DFT results

When La6N5 (C2/m) is calculated with r²SCAN, the mean Bader atomic volume of lanthanum is 22.7 Å³ and the mean Bader atomic volume of nitrogen is 16.8 Å³.